According to DFT (r2SCAN), rhombohedral ZrTaC$_2$ (space group R$\bar{3}$m, No. 166) (SL with (m, n) = (1, 1)) has a Debye temperature from elastic wave velocities of 647.7 K.

According to MACE-MPA-0 (machine-learned potential), trigonal Y$_2$InGaC$_2$O$_2$ (space group P3m1, No. 156) (SL with (m, n) = (1, 1)) has a Debye temperature from elastic wave velocities of 407.1 K.

According to MACE-MPA-0 (machine-learned potential), Cs3RbSn4Bi2Sb2 (space group Cm) (1 + 1 superlattice) has a Debye temperature from elastic wave velocities of 121.8 K.

According to PET-MAD-S 1.6 (machine-learned potential), Cu4GeS6Ti (space group Cm) has a Debye temperature from elastic wave velocities of 302.2 K.